DFT results

At the r²SCAN level, Mg3Pd4Y2 (space group #164) shows a mean net atomic charge of Y from Bader analysis of 1.66 e, a mean net atomic charge of Mg from Bader analysis of 1.43 e and a mean net atomic charge of Pd from Bader analysis of -1.90 e.
According to r2SCAN+rVV10, titanium(IV) sulfide (space group #166) has a mean net atomic charge of Ti from Bader analysis of 1.86 e and a mean net atomic charge of S from Bader analysis of -0.93 e.
At the r2SCAN+rVV10 level, C14H10HgN6S2 (space group C2/c) shows a mean net atomic charge of Hg from Bader analysis of 0.74 e, a mean net atomic charge of C from Bader analysis of 0.33 e, a mean net atomic charge of N from Bader analysis of -1.14 e, a mean net atomic charge of H from Bader analysis of 0.11 e and a mean net atomic charge of S from Bader analysis of 0.23 e.
According to r2SCAN+U, Li3Fe2O6 (space group C2/m) has a mean net atomic charge of Li from Bader analysis of 0.90 e, a mean net atomic charge of Fe from Bader analysis of 1.97 e and a mean net atomic charge of O from Bader analysis of -1.11 e.
At the r2SCAN+rVV10 level, Mn3PtS8 (space group #166) shows a mean net atomic charge of Mn from Bader analysis of 1.34 e, a mean net atomic charge of Pt from Bader analysis of 0.54 e and a mean net atomic charge of S from Bader analysis of -0.57 e.
At the r²SCAN level, K2LiO4Ta (space group #82) shows a mean net atomic charge of K from Bader analysis of 0.85 e, a mean net atomic charge of Li from Bader analysis of 0.90 e, a mean net atomic charge of Ta from Bader analysis of 2.73 e and a mean net atomic charge of O from Bader analysis of -1.33 e.
According to r2SCAN+rVV10, CeP2Se6Tl (space group #14) has a mean net atomic charge of Tl from Bader analysis of 0.61 e, a mean net atomic charge of Ce from Bader analysis of 1.84 e, a mean net atomic charge of P from Bader analysis of 0.41 e and a mean net atomic charge of Se from Bader analysis of -0.55 e.
At the r²SCAN level, Ga3Nb10Sn3 (space group #42) shows a mean net atomic charge of Nb from Bader analysis of 0.58 e, a mean net atomic charge of Ga from Bader analysis of -0.91 e and a mean net atomic charge of Sn from Bader analysis of -1.01 e.
According to r²SCAN, NbNi6Te2 (space group I4mm) has a mean net atomic charge of Nb from Bader analysis of 1.29 e, a mean net atomic charge of Ni from Bader analysis of -0.18 e and a mean net atomic charge of Te from Bader analysis of -0.10 e.
At the r²SCAN level, AgPd3Ti2 (space group #99) shows a mean net atomic charge of Ti from Bader analysis of 1.53 e, a mean net atomic charge of Pd from Bader analysis of -0.85 e and a mean net atomic charge of Ag from Bader analysis of -0.51 e.
According to r2SCAN+rVV10, thallium niobate (space group #148) has a mean net atomic charge of Tl from Bader analysis of 0.79 e, a mean net atomic charge of Nb from Bader analysis of 2.82 e and a mean net atomic charge of O from Bader analysis of -1.21 e.
According to r²SCAN, Pt2W (space group #71) has a mean net atomic charge of W from Bader analysis of 1.18 e and a mean net atomic charge of Pt from Bader analysis of -0.59 e.